crystal	symmetry	case	method	result
36H-SiC	P3m1, No. 156	+1.5% uniaxial strain along [0001]	r2SCAN+D4	strain energy per atom 4.041 meV atom⁻¹; uniaxial stress (tension positive) 8.335 GPa
Mg$_2$Hg$_2$SSe$_3$	R3m, No. 160	-1.5% uniaxial strain along [1-100]	r2SCAN meta-GGA	strain energy per atom 0.842 meV atom⁻¹; uniaxial stress (tension positive) -0.640 GPa
Ba3Mg2Cu2Bi4	P-3m1	+2% biaxial strain in the (0001) plane, other dimensions held	SevenNet-l3i5+D3(BJ) (machine-learned potential)	strain energy per atom 8.177 meV atom⁻¹; mean biaxial stress (tension positive) 1.976 GPa
Ba2LaNbO6	C2/m	-1.5% uniaxial strain along [010]	GGA-PBEsol	strain energy per atom 1.676 meV atom⁻¹; uniaxial stress (tension positive) -2.137 GPa
BaZnSb$_2$ (barium zinc antimonide)	P4/nmm, No. 129	+2.4% biaxial strain in the (001) plane, other dimensions held	HSE06 hybrid DFT	strain energy per atom 11.69 meV atom⁻¹; mean biaxial stress (tension positive) 2.413 GPa
InBi4Se7	P-3m1	-1% biaxial strain in the (0001) plane	rVV10	strain energy per atom 1.183 meV atom⁻¹; mean biaxial stress (tension positive) -0.616 GPa
hexagonal LiO	P6$_3$/mmc, No. 194	-4.5% biaxial strain in the (10-10) plane, other dimensions held	r2SCAN meta-GGA	strain energy per atom 27.84 meV atom⁻¹; mean biaxial stress (tension positive) -12.30 GPa
SiS	Cmc2$_1$, No. 36	+2.25% uniaxial strain along [100], other dimensions held	HSE06+D3(BJ)	strain energy per atom 6.142 meV atom⁻¹; uniaxial stress (tension positive) 4.005 GPa
B4P3As	I-42m	-1% uniaxial strain along [001]	GGA-PBEsol	strain energy per atom 1.145 meV atom⁻¹; uniaxial stress (tension positive) -2.954 GPa
molybdite (MoO$_3$)	-	-0.8% biaxial strain in the (100) plane	rev-vdW-DF2	strain energy per atom 1.228 meV atom⁻¹; mean biaxial stress (tension positive) -1.917 GPa
LaNiRhSn2	P4/nmm	-1.5% biaxial strain in the (001) plane	GGA-PBEsol	strain energy per atom 4.364 meV atom⁻¹; mean biaxial stress (tension positive) -2.324 GPa
HfTi$_2$Te$_6$ (hafnium titanium telluride)	P$\bar{3}$1m, No. 162	-1.2% biaxial strain in the (0001) plane	r2SCAN+D3(BJ)	strain energy per atom 2.894 meV atom⁻¹; mean biaxial stress (tension positive) -1.200 GPa